Relaxed structures from a DFT study of these cases:
- an S vacancy with added Cl near the interface of amorphous HfO2 on monolayer WS2
- an S vacancy near the interface of amorphous HfO2 on monolayer WS2

They can include metastable forms and reference structures, such as a clean host or a free molecule. Learned potentials proposed many of the starting structures, and made any amorphous part.

A periodic cell (ClH8Hf46O96S31W16, charge -1), relaxed in r2SCAN+rVV10:
198
Lattice="12.6808 0 0 0 10.9819 0 0 0 19.6542" pbc="T T T"
S 6.108 4.185 1.424
S 4.476 1.392 1.463
S 7.622 1.379 1.522
S 10.86 1.407 1.544
S 9.286 4.13 1.488
S 12.456 4.131 1.499
S 2.905 4.171 1.474
S 1.348 6.908 1.477
S 7.675 6.915 1.457
S 10.862 6.889 1.463
S 4.492 6.951 1.512
S 2.939 9.709 1.549
S 9.276 9.679 1.501
S 12.458 9.666 1.482
S 1.381 1.381 1.553
S 6.084 9.738 1.583
W 4.547 3.237 2.923
W 7.658 3.258 3.024
W 6.097 5.995 3.026
W 9.257 5.984 3.022
W 12.45 5.978 3.041
W 7.696 8.716 3.046
W 10.871 8.724 3.026
W 9.25 0.492 3.08
W 12.444 0.474 3.095
W 5.979 0.595 3.149
W 1.364 3.235 3.079
W 10.863 3.249 3.08
W 2.929 5.99 3.051
W 1.336 8.717 3.055
W 4.51 8.745 3.098
W 2.991 0.537 3.157
S 10.825 1.407 4.645
S 7.655 1.454 4.648
S 3.01 4.113 4.592
S 6.064 4.129 4.576
S 9.243 4.168 4.604
S 12.457 4.172 4.63
S 1.349 6.879 4.623
S 4.524 6.887 4.619
S 7.68 6.885 4.601
S 10.839 6.887 4.576
S 2.901 9.606 4.649
S 6.124 9.642 4.641
S 9.277 9.608 4.582
S 12.443 9.605 4.612
S 1.327 1.412 4.657
Cl 4.454 1.072 5.161
H 8.976 10.102 6.691
H 11.296 7.438 6.912
H 8.971 3.399 7.164
O 2.479 2.066 7.282
O 11.877 10.661 7.295
O 12.029 2.576 7.374
H 6.272 5.428 7.409
O 12.135 7.512 7.386
O 9.122 10.768 7.375
Hf 10.691 1.194 7.543
O 1.566 4.758 7.64
O 6.684 6.294 7.572
O 3.626 6.605 7.655
O 5.309 3.861 7.809
O 8.911 2.816 7.942
O 4.29 9.776 7.86
O 1.889 9.768 7.991
Hf 3.083 0.515 8.334
O 5.15 1.085 8.305
Hf 3.571 4.708 8.279
Hf 1.011 2.852 8.377
O 10.996 4.979 8.373
Hf 12.636 9.286 8.428
O 7.545 8.957 8.505
Hf 0.085 5.82 8.585
Hf 6.573 2.585 8.676
Hf 3.239 8.203 8.661
Hf 5.961 10.195 8.871
O 1.282 7.501 9.093
O 7.482 0.667 9.274
O 1.017 1.102 9.322
Hf 7.18 7.021 9.28
O 9.095 6.423 9.447
O 10.687 8.839 9.438
Hf 9.079 10.049 9.423
O 10.434 0.723 9.452
O 2.963 3.194 9.617
O 7.451 4.406 9.585
Hf 9.585 4.391 9.631
O 5.28 8.066 9.604
O 0.581 4.259 9.939
O 3.682 5.551 10.17
O 3.15 0.174 10.341
O 0.428 9.693 10.387
O 5.934 2.534 10.546
O 12.164 6.54 10.469
O 11.105 3.186 10.604
O 3.043 8.283 10.795
O 5.776 10.557 10.808
O 8.422 8.529 10.877
O 8.541 2.648 11.03
Hf 10.192 7.345 10.965
O 6.488 6.218 11.127
Hf 1.153 0.517 11.215
Hf 0.863 7.924 11.204
Hf 10.293 1.559 11.337
Hf 4.603 6.953 11.326
O 8.86 10.918 11.339
Hf 7.087 1.06 11.45
O 10.232 5.331 11.407
Hf 2.916 4.002 11.46
Hf 6.828 4.156 11.58
Hf 12.176 4.672 11.661
Hf 4.02 10.172 11.877
O 1.494 5.445 11.99
O 1.774 2.301 12.117
O 12.026 0.755 12.223
O 11.62 8.256 12.158
O 4.863 4.258 12.295
O 5.225 8.591 12.512
O 2.06 10.237 12.518
Hf 8.244 9.288 12.789
O 9.266 7.386 13.017
O 4.527 0.61 13.08
O 6.842 2.432 13.064
O 8.187 4.673 13.056
O 1.497 7.885 13.066
O 3.742 6.549 13.166
O 7.125 10.873 13.211
O 9.793 1.693 13.321
O 12.292 3.579 13.394
O 9.939 9.825 13.55
O 2.771 4.027 13.704
O 12.18 6.15 13.676
Hf 1.781 6.074 14.019
Hf 11.046 7.937 14.092
Hf 11.166 0.359 14.167
Hf 1.317 2.595 14.166
O 6.015 5.952 14.207
Hf 8.525 3.014 14.31
Hf 8.048 6.282 14.417
Hf 5.018 7.745 14.362
O 7.179 8.313 14.422
Hf 1.601 9.451 14.414
Hf 5.889 0.884 14.481
Hf 4.632 4.468 14.465
O 12.242 9.584 14.581
O 1.705 0.544 14.692
O 3.555 9.101 14.869
O 4.778 2.503 15.149
Hf 11.557 4.778 15.198
O 9.989 6.165 15.16
O 12.431 1.763 15.372
O 0.935 4.566 15.35
O 1.365 7.534 15.409
O 10.177 3.269 15.486
O 7.802 4.527 15.531
O 3.437 5.834 15.495
O 7.517 1.786 15.566
O 5.704 10.298 15.709
O 10.172 0.537 15.838
O 9.912 8.707 15.903
O 2.256 2.598 16.131
O 11.98 6.557 16.43
O 5.241 7.792 16.385
O 7.849 6.921 16.497
O 5.288 4.505 16.611
Hf 7.083 8.88 16.628
Hf 1.277 0.725 16.743
O 1.64 9.675 16.672
Hf 3.902 9.516 16.881
Hf 11.212 2.091 17.068
Hf 4.229 2.469 17.117
Hf 10.163 7.11 17.136
O 11.82 4.093 17.184
O 8.074 10.52 17.183
O 3.342 0.536 17.314
Hf 1.222 3.99 17.321
Hf 0.824 7.734 17.278
O 12.065 0.125 17.429
Hf 7.201 5.064 17.355
Hf 10.25 10.182 17.39
Hf 7.735 1.547 17.54
Hf 3.806 5.998 17.47
O 3.061 7.918 17.824
O 5.793 1.593 17.935
O 1.623 5.93 17.866
O 0.539 2.217 18.035
O 11.592 8.467 17.957
O 3.248 4.01 18.059
O 9.742 1.264 18.22
O 7.849 3.431 18.15
O 9.163 5.659 18.249
O 5.658 9.38 18.181
O 8.934 8.503 18.274
O 5.672 6.089 18.52
H 9.531 4.894 18.707
H 5.857 10.178 18.69
H 5.828 6.846 19.098
H 8.803 8.328 19.212

A periodic cell (ClH8Hf46O96S31W16, charge -2, net moment 1 μB), relaxed in r2SCAN+rVV10:
198
Lattice="12.6808 0 0 0 10.9819 0 0 0 19.6542" pbc="T T T"
S 6.852 1.536 1.314
S 3.646 1.562 1.414
S 10.063 1.573 1.444
S 5.279 4.289 1.432
S 6.846 7.048 1.446
S 8.456 9.815 1.406
S 11.621 9.806 1.449
S 0.505 1.564 1.485
S 2.071 4.315 1.488
S 8.419 4.269 1.467
S 11.605 4.299 1.482
S 10.016 7.026 1.451
S 0.507 7.053 1.473
S 3.664 7.068 1.479
S 2.097 9.809 1.466
S 5.251 9.83 1.452
W 5.28 0.742 2.929
W 8.422 0.696 2.906
W 11.6 0.64 3.037
W 2.097 0.657 3.033
W 6.812 3.27 2.956
W 3.686 3.382 3.002
W 10.009 3.372 3.038
W 2.099 6.143 3.045
W 5.269 6.129 3.007
W 8.415 6.12 3.01
W 11.6 6.135 3.035
W 0.515 8.885 3.023
W 3.686 8.903 3.025
W 6.85 8.914 2.976
W 10.021 8.882 2.984
W 0.503 3.388 3.059
S 5.296 4.246 4.548
S 5.308 9.904 4.536
S 8.406 9.868 4.496
S 0.497 1.548 4.603
S 9.921 1.536 4.594
S 3.741 1.576 4.566
S 8.357 4.229 4.559
S 2.125 4.301 4.603
S 11.583 4.311 4.609
S 0.513 7.056 4.598
S 3.711 7.061 4.589
S 6.843 7.079 4.555
S 9.982 7.056 4.567
S 2.105 9.806 4.596
S 11.594 9.771 4.562
Cl 6.516 1.703 6.329
H 10.636 7.34 6.879
H 7.711 10.961 6.967
O 1.73 1.906 7.242
O 11.406 2.526 7.319
H 8.528 3.272 7.272
O 11.241 10.582 7.337
H 5.557 5.382 7.406
O 11.453 7.413 7.393
O 8.543 10.69 7.386
Hf 10.076 1.143 7.605
O 0.842 4.698 7.63
O 5.938 6.257 7.585
O 2.879 6.612 7.583
O 4.518 3.858 7.77
O 3.551 9.694 7.87
O 1.157 9.642 8.043
O 8.616 2.772 8.1
Hf 2.829 4.742 8.246
Hf 2.302 0.396 8.361
O 4.3 1.008 8.422
Hf 0.351 2.781 8.354
O 10.317 4.938 8.443
O 6.795 8.949 8.496
Hf 11.895 9.178 8.469
Hf 5.716 2.502 8.569
Hf 12.065 5.755 8.617
Hf 2.522 8.123 8.721
Hf 5.197 10.146 8.914
O 0.572 7.41 9.156
O 6.739 0.595 9.285
Hf 6.449 7.033 9.265
O 0.305 1.055 9.35
O 9.943 8.745 9.435
Hf 8.366 10.011 9.411
O 9.81 0.613 9.513
O 6.73 4.221 9.515
O 8.327 6.324 9.469
O 2.281 3.162 9.558
Hf 8.856 4.297 9.644
O 4.535 8.01 9.642
O 12.657 4.196 10.027
O 2.855 5.589 10.113
O 2.39 0.062 10.375
O 12.374 9.61 10.423
O 11.414 6.475 10.482
O 5.186 2.454 10.56
O 10.419 3.123 10.627
O 5.034 10.499 10.85
O 2.319 8.196 10.887
O 7.675 8.473 10.859
Hf 9.439 7.27 10.963
O 7.839 2.599 11.086
O 5.771 6.134 11.053
Hf 0.409 0.434 11.239
Hf 0.134 7.829 11.248
O 8.139 10.863 11.336
Hf 6.356 1.018 11.427
Hf 9.573 1.502 11.358
Hf 2.043 3.984 11.367
O 9.496 5.264 11.448
Hf 3.878 6.804 11.389
Hf 6.067 4.08 11.514
Hf 11.426 4.628 11.682
Hf 3.272 10.057 11.889
O 0.729 5.5 12.004
O 1.014 2.256 12.101
O 4.066 4.377 12.19
O 10.863 8.187 12.166
O 11.297 0.699 12.269
O 4.54 8.498 12.493
O 1.316 10.185 12.558
Hf 7.495 9.25 12.77
O 7.398 4.63 13.039
O 8.505 7.339 13.006
O 3.747 0.488 13.131
O 6.055 2.398 13.059
O 0.722 7.855 13.122
O 6.393 10.847 13.209
O 9.054 1.636 13.345
O 2.99 6.543 13.255
O 11.55 3.542 13.407
O 9.188 9.774 13.554
O 2.003 3.998 13.653
O 11.43 6.111 13.712
Hf 1.02 6.039 14.053
Hf 10.284 7.896 14.091
Hf 10.416 0.305 14.188
Hf 0.569 2.555 14.162
O 5.258 5.935 14.209
Hf 7.761 2.97 14.288
Hf 3.857 4.46 14.426
Hf 7.298 6.232 14.401
Hf 4.308 7.755 14.375
O 6.457 8.28 14.429
Hf 0.845 9.412 14.447
Hf 5.133 0.843 14.466
O 11.483 9.528 14.608
O 0.947 0.505 14.706
O 2.803 9.055 14.881
O 4.022 2.49 15.108
Hf 10.797 4.739 15.218
O 9.239 6.141 15.162
O 11.679 1.726 15.377
O 0.176 4.516 15.358
O 9.417 3.235 15.483
O 7.059 4.486 15.519
O 2.637 5.712 15.538
O 0.622 7.488 15.457
O 6.768 1.752 15.565
O 4.968 10.227 15.679
O 9.419 0.495 15.854
O 9.145 8.678 15.921
O 1.511 2.565 16.124
O 4.497 7.74 16.397
O 11.226 6.505 16.472
O 7.098 6.878 16.49
O 4.539 4.466 16.604
Hf 6.354 8.843 16.628
O 0.887 9.639 16.699
Hf 0.531 0.691 16.751
Hf 3.157 9.473 16.887
Hf 10.46 2.054 17.068
Hf 3.484 2.452 17.086
Hf 9.405 7.079 17.145
O 11.069 4.047 17.194
O 7.32 10.492 17.199
O 2.6 0.5 17.296
Hf 0.477 3.954 17.325
Hf 6.445 5.031 17.34
Hf 0.069 7.692 17.313
O 11.314 0.093 17.44
Hf 9.494 10.15 17.412
Hf 6.982 1.52 17.545
Hf 3.054 5.951 17.485
O 2.315 7.876 17.831
O 5.032 1.551 17.902
O 0.871 5.886 17.905
O 12.48 2.183 18.035
O 10.831 8.439 17.97
O 7.087 3.405 18.145
O 2.501 3.961 18.072
O 8.99 1.237 18.219
O 8.405 5.624 18.242
O 4.913 9.357 18.16
O 8.162 8.46 18.272
O 4.922 6.042 18.526
H 8.762 4.873 18.731
H 5.118 10.159 18.66
H 5.084 6.78 19.127
H 8.012 8.309 19.212

A periodic cell (ClH8Hf46O96S31W16, charge -3), relaxed in r2SCAN+rVV10:
198
Lattice="12.6808 0 0 0 10.9819 0 0 0 19.6542" pbc="T T T"
S 7.649 1.148 1.401
S 4.454 1.167 1.387
S 6.03 3.929 1.407
S 6.08 9.345 1.434
S 10.855 1.183 1.52
S 2.833 3.945 1.456
S 9.239 3.907 1.477
S 12.418 3.907 1.502
S 1.306 6.686 1.489
S 4.426 6.693 1.504
S 7.649 6.657 1.46
S 10.83 6.666 1.482
S 9.256 9.421 1.519
S 12.429 9.44 1.524
S 1.402 1.113 1.631
S 2.892 9.534 1.6
W 6.004 0.186 2.908
W 4.399 2.987 2.922
W 9.214 0.284 3.033
W 7.588 2.983 2.974
W 6.047 5.736 3.007
W 9.219 5.746 3.029
W 7.635 8.475 3.034
W 12.386 0.259 3.119
W 1.33 3.023 3.085
W 10.815 3.016 3.066
W 2.872 5.74 3.055
W 12.412 5.75 3.055
W 1.304 8.475 3.078
W 4.511 8.516 3.054
W 10.84 8.49 3.055
W 3.139 0.401 3.245
S 7.511 1.152 4.53
S 5.983 3.851 4.531
S 10.753 1.2 4.649
S 2.947 3.882 4.622
S 9.162 3.905 4.576
S 12.405 3.938 4.626
S 1.314 6.645 4.644
S 7.624 6.641 4.587
S 10.797 6.649 4.602
S 4.491 6.66 4.592
S 2.905 9.391 4.647
S 6.062 9.45 4.603
S 9.216 9.404 4.575
S 12.419 9.392 4.629
S 1.319 1.181 4.676
Cl 4.23 0.888 5.691
H 8.944 10.132 6.656
H 11.367 7.572 6.797
H 8.915 3.464 7.135
O 11.888 10.748 7.266
O 2.557 2.437 7.447
O 11.984 2.644 7.403
H 6.216 5.526 7.4
O 12.144 7.63 7.37
O 9.126 10.773 7.357
Hf 10.665 1.246 7.463
O 6.68 6.36 7.582
O 1.492 4.873 7.668
O 3.615 6.599 7.738
O 8.863 2.903 7.931
O 5.308 3.926 7.86
O 4.332 9.816 7.886
O 1.916 9.867 7.933
Hf 3.132 0.648 8.169
Hf 3.513 4.662 8.291
O 5.17 1.167 8.388
Hf 0.929 2.974 8.448
O 10.985 5.067 8.363
Hf 0.001 9.403 8.396
O 7.557 9.005 8.528
Hf 0.057 5.95 8.575
Hf 3.25 8.267 8.634
Hf 6.596 2.667 8.682
Hf 5.981 10.261 8.87
O 1.274 7.618 9.09
O 7.51 0.737 9.269
O 1.006 1.165 9.262
Hf 7.184 7.062 9.289
O 10.42 0.807 9.403
O 10.711 8.918 9.45
Hf 9.097 10.111 9.404
O 9.114 6.509 9.454
O 7.461 4.517 9.602
Hf 9.595 4.47 9.627
O 5.301 8.12 9.617
O 2.912 3.285 9.749
O 0.535 4.384 9.945
O 3.171 0.237 10.248
O 3.731 5.587 10.217
O 0.445 9.802 10.37
O 12.181 6.642 10.49
O 5.969 2.617 10.564
O 11.12 3.27 10.602
O 3.052 8.363 10.768
O 5.822 10.617 10.811
O 8.445 8.606 10.893
O 8.567 2.727 11.003
Hf 10.211 7.435 10.964
Hf 1.21 0.624 11.158
O 6.503 6.295 11.169
Hf 0.873 8.044 11.193
O 8.889 0.01 11.33
Hf 10.323 1.624 11.295
Hf 4.615 7.04 11.309
Hf 7.122 1.131 11.438
O 10.245 5.415 11.406
Hf 2.984 4.104 11.54
Hf 6.86 4.231 11.597
Hf 12.187 4.767 11.674
Hf 4.033 10.271 11.816
O 1.508 5.5 12.023
O 1.804 2.373 12.147
O 12.06 0.841 12.182
O 11.642 8.359 12.161
O 4.926 4.294 12.37
O 5.203 8.687 12.517
O 2.081 10.328 12.486
Hf 8.274 9.371 12.79
O 4.554 0.697 13.041
O 9.299 7.469 13.027
O 6.895 2.494 13.064
O 8.22 4.746 13.067
O 1.532 7.967 13.052
O 3.769 6.604 13.164
O 7.152 10.95 13.205
O 9.824 1.785 13.29
O 12.311 3.662 13.406
O 9.968 9.918 13.54
O 12.197 6.238 13.685
O 2.8 4.109 13.754
Hf 1.803 6.163 14.029
Hf 11.199 0.458 14.13
Hf 11.073 8.027 14.092
Hf 1.341 2.677 14.17
O 6.043 6.046 14.23
Hf 8.551 3.08 14.319
Hf 8.076 6.362 14.42
Hf 5.037 7.833 14.357
O 7.202 8.392 14.417
Hf 1.623 9.542 14.392
Hf 5.905 0.965 14.46
Hf 4.664 4.563 14.502
O 12.271 9.685 14.558
O 1.744 0.626 14.686
O 3.555 9.157 14.875
O 4.798 2.577 15.155
Hf 11.58 4.858 15.209
O 10.015 6.239 15.168
O 12.461 1.836 15.363
O 0.957 4.657 15.363
O 1.341 7.628 15.4
O 10.207 3.341 15.485
O 7.825 4.603 15.529
O 3.461 5.949 15.511
O 7.531 1.864 15.575
O 5.71 10.363 15.656
O 10.207 0.618 15.803
O 9.963 8.773 15.872
O 2.275 2.679 16.137
O 5.26 7.881 16.391
O 11.998 6.613 16.467
O 7.88 7.003 16.491
O 5.314 4.589 16.602
Hf 7.088 8.958 16.628
Hf 1.297 0.803 16.739
O 1.651 9.756 16.665
Hf 3.908 9.597 16.874
Hf 11.236 2.163 17.061
Hf 4.246 2.543 17.121
Hf 10.182 7.19 17.143
O 8.097 10.602 17.111
O 11.844 4.158 17.185
O 3.359 0.616 17.296
Hf 1.245 4.068 17.333
Hf 0.84 7.816 17.282
O 12.085 0.2 17.408
Hf 7.238 5.14 17.361
Hf 10.271 10.261 17.351
Hf 3.831 6.088 17.492
Hf 7.748 1.61 17.558
O 3.07 8.003 17.814
O 5.803 1.653 17.93
O 1.65 6.012 17.856
O 11.603 8.555 17.941
O 0.56 2.285 18.026
O 3.274 4.098 18.047
O 7.874 3.496 18.126
O 5.657 9.555 18.134
O 9.762 1.324 18.188
O 9.193 5.719 18.235
O 8.94 8.6 18.236
O 5.717 6.15 18.501
H 5.825 10.387 18.601
H 9.552 4.996 18.765
H 8.861 8.578 19.202
H 5.85 6.674 19.302

A periodic cell (ClH8Hf46O96S31W16, net moment 1 μB), relaxed in r2SCAN+rVV10:
198
Lattice="12.6808 0 0 0 10.9819 0 0 0 19.6542" pbc="T T T"
S 8.593 9.665 1.448
S 0.681 1.45 1.52
S 10.214 1.463 1.466
S 8.552 4.162 1.532
S 11.764 4.174 1.515
S 0.675 6.925 1.513
S 6.971 6.937 1.508
S 10.171 6.896 1.468
S 2.264 9.699 1.531
S 11.789 9.681 1.465
S 3.831 1.446 1.57
S 6.967 1.453 1.571
S 2.253 4.188 1.567
S 5.411 4.185 1.554
S 3.809 6.963 1.566
S 5.389 9.731 1.566
W 8.638 0.508 2.955
W 10.189 8.747 3.004
W 2.228 0.535 3.116
W 11.761 0.52 3.053
W 0.654 3.268 3.107
W 3.829 3.279 3.135
W 6.979 3.285 3.128
W 10.163 3.268 3.079
W 2.239 6.025 3.115
W 5.405 6.036 3.101
W 8.573 6.02 3.056
W 11.757 6.013 3.063
W 0.666 8.761 3.063
W 3.824 8.784 3.125
W 6.994 8.78 3.061
W 5.393 0.547 3.156
S 8.611 9.688 4.546
S 10.123 1.416 4.611
S 11.738 4.199 4.645
S 0.641 6.941 4.65
S 10.156 6.943 4.589
S 7.012 6.96 4.633
S 11.749 9.657 4.588
S 0.611 1.428 4.651
S 3.784 1.45 4.702
S 2.234 4.196 4.691
S 5.406 4.235 4.679
S 8.592 4.211 4.651
S 3.828 6.946 4.678
S 2.216 9.676 4.67
S 5.431 9.672 4.684
Cl 6.831 1.553 4.935
H 8.261 10.09 6.694
H 10.445 7.421 7.013
O 1.694 2.025 7.247
H 8.227 3.409 7.181
O 11.084 10.634 7.281
O 11.261 2.564 7.35
H 5.492 5.414 7.436
O 11.328 7.495 7.396
O 8.332 10.782 7.362
Hf 9.925 1.182 7.564
O 0.788 4.748 7.628
O 5.907 6.287 7.556
O 2.839 6.606 7.63
O 4.523 3.86 7.791
O 3.505 9.77 7.836
O 8.143 2.797 7.933
O 1.103 9.755 7.983
Hf 2.295 0.5 8.338
O 4.364 1.073 8.275
Hf 2.791 4.715 8.276
Hf 0.242 2.837 8.362
O 10.209 4.963 8.368
Hf 11.85 9.269 8.431
O 6.76 8.953 8.493
Hf 11.981 5.801 8.589
Hf 5.782 2.575 8.67
Hf 2.454 8.195 8.657
Hf 5.174 10.186 8.866
O 0.498 7.489 9.083
O 6.694 0.661 9.263
O 0.232 1.092 9.314
Hf 6.395 7.018 9.274
O 8.307 6.413 9.441
O 9.895 8.83 9.429
Hf 8.29 10.042 9.422
O 9.664 0.705 9.46
O 2.182 3.182 9.592
O 6.663 4.392 9.571
Hf 8.797 4.381 9.635
O 4.491 8.062 9.594
O 12.482 4.242 9.933
O 2.889 5.548 10.159
O 2.362 0.164 10.34
O 12.322 9.679 10.383
O 5.14 2.526 10.535
O 11.377 6.528 10.464
O 10.319 3.175 10.601
O 2.256 8.271 10.793
O 4.985 10.553 10.799
O 7.632 8.522 10.868
O 7.752 2.642 11.027
Hf 9.402 7.336 10.962
O 5.698 6.21 11.114
Hf 0.361 0.506 11.212
Hf 0.078 7.909 11.202
Hf 9.505 1.553 11.343
Hf 3.813 6.941 11.329
O 8.069 10.913 11.333
Hf 6.296 1.054 11.445
Hf 2.118 3.989 11.447
O 9.444 5.321 11.405
Hf 6.034 4.15 11.571
Hf 11.388 4.661 11.659
Hf 3.231 10.162 11.875
O 0.707 5.44 11.981
O 0.982 2.293 12.107
O 11.238 0.745 12.226
O 10.831 8.246 12.152
O 4.067 4.264 12.282
O 4.442 8.582 12.506
O 1.27 10.23 12.515
Hf 7.454 9.282 12.783
O 8.474 7.379 13.01
O 3.733 0.606 13.074
O 6.046 2.429 13.055
O 7.389 4.669 13.05
O 0.705 7.877 13.063
O 2.954 6.547 13.173
O 6.334 10.868 13.204
O 9.002 1.685 13.322
O 11.502 3.567 13.39
O 9.149 9.817 13.546
O 1.98 4.018 13.693
O 11.389 6.139 13.669
Hf 0.99 6.064 14.015
Hf 10.256 7.928 14.085
Hf 10.375 0.349 14.168
Hf 0.528 2.586 14.162
O 5.221 5.947 14.213
Hf 7.733 3.011 14.301
Hf 7.255 6.276 14.412
Hf 4.234 7.747 14.361
O 6.391 8.309 14.42
Hf 0.81 9.443 14.41
Hf 5.094 0.878 14.472
Hf 3.838 4.462 14.458
O 11.45 9.573 14.584
O 0.915 0.536 14.692
O 2.764 9.092 14.866
O 3.988 2.499 15.149
Hf 10.765 4.769 15.192
O 9.195 6.158 15.154
O 0.142 4.554 15.345
O 11.642 1.754 15.374
O 0.581 7.523 15.408
O 9.383 3.262 15.485
O 7.01 4.519 15.531
O 2.636 5.808 15.501
O 6.723 1.783 15.555
O 4.914 10.288 15.698
O 9.378 0.532 15.841
O 9.111 8.704 15.904
O 1.469 2.59 16.131
O 11.186 6.556 16.417
O 4.452 7.786 16.391
O 7.053 6.915 16.494
O 4.491 4.495 16.623
Hf 6.295 8.88 16.619
Hf 0.485 0.716 16.742
O 0.848 9.665 16.673
Hf 3.106 9.505 16.877
Hf 10.421 2.086 17.065
Hf 3.438 2.462 17.116
Hf 9.366 7.101 17.127
O 11.027 4.089 17.183
O 7.278 10.522 17.196
O 2.548 0.528 17.323
Hf 0.43 3.981 17.315
Hf 0.027 7.726 17.27
O 11.27 0.118 17.435
Hf 6.401 5.062 17.35
Hf 9.454 10.174 17.387
Hf 6.948 1.554 17.523
Hf 3.009 5.984 17.469
O 2.274 7.908 17.832
O 5.004 1.572 17.94
O 0.826 5.922 17.873
O 12.429 2.212 18.037
O 10.793 8.454 17.961
O 2.451 3.996 18.077
O 8.945 1.273 18.224
O 7.037 3.434 18.169
O 4.863 9.412 18.179
O 8.37 5.655 18.257
O 8.128 8.491 18.266
O 4.875 6.084 18.545
H 5.062 10.271 18.579
H 8.744 4.862 18.659
H 5.033 6.901 19.034
H 7.998 8.311 19.203
